Compound, Space group, System, Functional, Remark, Result
α-alumina, R-3c, "Cl-Y pair (Cl_O–Y_Al), charge 0, spin 1/2, about C1 symmetry, nucleus: O with 3 Al at 1.79 to 1.90 Å and 1 Y at 2.09 Å, 2.09 Å from the atom with the most spin", r²SCAN on HSE06 geometries, this charge is never the stable one; in a test radical the isotropic part was over 25% off the all-electron value, isotropic ¹⁷O HFCC -6.12 MHz; anisotropic ¹⁷O hyperfine coupling constant b (A∥ = a + 2b) -3.67 MHz
tetragonal rutile tin dioxide, -, "Hg-on-Sn substitution (Hg_Sn), charge -1, spin 1/2, about C2h symmetry, nucleus: O with 2 Sn at 2.03 Å and 1 Hg at 2.18 Å, 2.18 Å from the atom with the most spin, mean of 2 alike", HSE06 hybrid DFT, -, isotropic ¹⁷O HFCC -54.5 MHz; anisotropic ¹⁷O hyperfine coupling constant b (A∥ = a + 2b) -29.0 MHz; eQV_zz/h at the ¹⁷O nucleus 7.97 MHz; asymmetry parameter η 0.23; net unpaired spin inside the atomic Voronoi polyhedron 0.174 electrons; integrated s spin density inside the atomic PAW sphere 0.008 electrons
α-quartz SiO2, P3221, "B on Si's site next to interstitial Li, charge +1, spin 1/2, about C1 symmetry, nucleus: O with 2 Si at 1.60 to 1.62 Å, 2.61 Å from the atom with the most spin", DD-PBE0 on HSE06 geometries, -, isotropic ¹⁷O HFCC -3.85 MHz; anisotropic ¹⁷O hyperfine coupling constant b (A∥ = a + 2b) -2.66 MHz; eQV_zz/h at the ¹⁷O nucleus -5.39 MHz; net unpaired spin inside the atomic Voronoi polyhedron 0.011 electrons
monoclinic zirconia, P21/c, "Al-F pair (Al_Zr–F_i), charge -1, spin 1/2, about C1 symmetry, nucleus: O with 3 Zr at 2.05 to 2.11 Å, 4.6 Å from the atom with the most spin", PBEsol on HSE06 geometries, this charge is never the stable one, isotropic ¹⁷O HFCC -4.17 MHz; anisotropic ¹⁷O hyperfine coupling constant b (A∥ = a + 2b) -4.65 MHz; eQV_zz/h at the ¹⁷O nucleus -0.64 MHz; net unpaired spin inside the atomic Voronoi polyhedron 0.029 electrons
HZO, Pc, "F-Y pair (F_O–Y_Zr), polar orthorhombic phase, Hf and Zr in alternate (001) planes, charge +1, spin 1/2, on the O site with 1 Hf and 2 Zr at a mean 2.11 Å, about C1 symmetry, nucleus: O with 2 Hf at 2.05 to 2.29 Å and 1 Zr at 2.17 Å, 2.39 Å from the atom with the most spin", DD-PBE0 on HSE06 geometries, "a lower, rearranged state exists", isotropic ¹⁷O HFCC -31.9 MHz; anisotropic ¹⁷O hyperfine coupling constant b (A∥ = a + 2b) -43.8 MHz; eQV_zz/h at the ¹⁷O nucleus -4.36 MHz; net unpaired spin inside the atomic Voronoi polyhedron 0.268 electrons
monoclinic hafnium oxide, P21/c, "Al-Li pair (Al_Hf–Li_i), charge +1, spin 1/2, about C1 symmetry, nucleus: O with 3 Hf at 2.05 to 2.12 Å, 4.93 Å from the atom with the most spin", PBEsol on HSE06 geometries, -, isotropic ¹⁷O HFCC -1.96 MHz; anisotropic ¹⁷O hyperfine coupling constant b (A∥ = a + 2b) -3.47 MHz; net unpaired spin inside the atomic Voronoi polyhedron 0.021 electrons
cubic yttrium oxide, -, "Zn-on-Y substitution (Zn_Y), charge -2, spin 1/2, on the Y site with 6 O at a mean 2.28 Å, about C1 symmetry, nucleus: O with 1 Zn at 2.07 Å and 3 Y at 2.23 to 2.30 Å, 2.07 Å from the atom with the most spin", HSE06 hybrid DFT, this charge is never the stable one, isotropic ¹⁷O HFCC -64.7 MHz; anisotropic ¹⁷O hyperfine coupling constant b (A∥ = a + 2b) -10.7 MHz; eQV_zz/h at the ¹⁷O nucleus -3.00 MHz; asymmetry parameter η 0.27; net unpaired spin inside the atomic Voronoi polyhedron 0.079 electrons; integrated s spin density inside the atomic PAW sphere 0.007 electrons
magnesium oxide, -, "Ag-on-Mg substitution (Ag_Mg), charge +2, spin 1/2, about D4h symmetry, nucleus: O with 5 Mg at 2.11 to 2.13 Å and 1 Ag at 2.17 Å, 2.17 Å from the atom with the most spin, mean of 2 alike", PBEsol on HSE06 geometries, -, isotropic ¹⁷O HFCC -42.0 MHz; anisotropic ¹⁷O hyperfine coupling constant b (A∥ = a + 2b) -36.0 MHz; eQV_zz/h at the ¹⁷O nucleus -4.81 MHz; net unpaired spin inside the atomic Voronoi polyhedron 0.225 electrons
hafnon (hafnium silicate), -, "Zn-on-Hf substitution (Zn_Hf), charge -1, spin 1/2, about Cs symmetry, nucleus: O with 1 Si at 1.62 Å, 1 Hf at 2.16 Å and 1 Zn at 2.16 Å, 2.59 Å from the atom with the most spin", HSE06 hybrid DFT, this charge is never the stable one, isotropic ¹⁷O HFCC -11.1 MHz; anisotropic ¹⁷O hyperfine coupling constant b (A∥ = a + 2b) -3.69 MHz; eQV_zz/h at the ¹⁷O nucleus 3.51 MHz; asymmetry parameter η 0.87; net unpaired spin inside the atomic Voronoi polyhedron 0.019 electrons; integrated s spin density inside the atomic PAW sphere 0.002 electrons
beta-gallium oxide, -, "Ca-F pair (Ca_Ga–F_O), charge +1, spin 1/2, on the O site with 3 Ga at a mean 1.91 Å and the Ga site with 6 O at a mean 2.00 Å, about C1 symmetry, nucleus: O with 3 Ga at 1.84 to 1.97 Å, 2.79 Å from the atom with the most spin", r²SCAN on HSE06 geometries, in a test radical the isotropic part was over 25% off the all-electron value, isotropic ¹⁷O HFCC -19.2 MHz; anisotropic ¹⁷O hyperfine coupling constant b (A∥ = a + 2b) -17.2 MHz
rutile TiO2, P42/mnm, "Os on Ti's site, charge -1, spin 1/2, about C2h symmetry, nucleus: O with 2 Ti at 1.94 to 1.95 Å and 1 Os at 2.00 Å, 2.0 Å from the atom with the most spin, mean of 2 alike", PBEsol on HSE06 geometries, -, isotropic ¹⁷O HFCC 2.13 MHz; anisotropic ¹⁷O hyperfine coupling constant b (A∥ = a + 2b) -5.91 MHz; eQV_zz/h at the ¹⁷O nucleus -3.01 MHz; net unpaired spin inside the atomic Voronoi polyhedron 0.051 electrons
zircon (ZrSiO4), -, "La-vacancy pair (La_Zr–V_O), charge -2, spin 1/2, about Cs symmetry, nucleus: O with 1 Si at 1.62 Å, 1 Zr at 2.10 Å and 1 La at 2.47 Å, 5.19 Å from the atom with the most spin, mean of 2 alike", HSE06 hybrid DFT, -, isotropic ¹⁷O HFCC -6.48 MHz; anisotropic ¹⁷O hyperfine coupling constant b (A∥ = a + 2b) -1.31 MHz; eQV_zz/h at the ¹⁷O nucleus -3.81 MHz; asymmetry parameter η 0.10; net unpaired spin inside the atomic Voronoi polyhedron 0.018 electrons; integrated s spin density inside the atomic PAW sphere 0.001 electrons